First-principles data

According to r²SCAN, Zr₆HfMg (P4/mmm, No. 123) has a shortest Hf–Zr distance of 3.18 Å, a first-neighbor distance r(Zr–Zr) of 3.18 Å and a shortest Mg–Zr distance of 3.19 Å.
At the r²SCAN level, RhW₂Ta₃ (P4/mmm, No. 123) shows an elastic stiffness constant C11 of 367 GPa, an elastic stiffness constant C12 of 236 GPa, an elastic stiffness constant C13 of 174 GPa, an elastic stiffness constant C33 of 405 GPa, an elastic stiffness constant C44 of 62.1 GPa and an elastic stiffness constant C66 of 75.8 GPa.
At the r²SCAN level, InAuSr (Pnma, No. 62) shows an elastic stiffness constant C11 of 83.7 GPa, an elastic stiffness constant C12 of 27.3 GPa, an elastic stiffness constant C13 of 42.5 GPa, an elastic stiffness constant C22 of 93.6 GPa, an elastic stiffness constant C23 of 53.4 GPa and an elastic stiffness constant C33 of 74.7 GPa.
At the r²SCAN level, Li4SeS (I41/amd) shows a shortest Li–S distance of 2.49 Å and a shortest Li–Se distance of 2.56 Å.
According to r²SCAN, Ir₂Mg (P6₃/mmc, No. 194) has a dip position in the reflection spectrum of 630 nm and a reflectivity at the dip wavelength of 60 %.
At the r²SCAN level, AgIn (C2/m) shows a shortest Ag–In distance of 2.90 Å.
At the r²SCAN level, hcp Y (P63/mmc) shows a dip position in the reflection spectrum of 680 nm and a reflectivity at the dip wavelength of 48 %.
At the r²SCAN level, AlFeMn₂ (P4mm, No. 99) shows a L* (CIELAB colour) of 77, a CIELAB a* of 4, a yellowness (b*) of -1 and a chroma C* of 5.